Calculated properties

Crystal & Space group & Method & Conduction-band effective mass [m_e] \\
\hline
K3AuSeS & R3c & SOGGA11 & 0.54 \\
CdHgZn2Te2Se2 & Cm & r²SCAN & 0.07 \\
barium strontium gold arsenide (BaSrAuAs) & F$\bar{4}$3m & r²SCAN & 0.16 \\
lutetium zirconium oxide (Lu$_2$Zr$_2$O$_7$) & C2/m & r2SCAN+rVV10 & 0.49 \\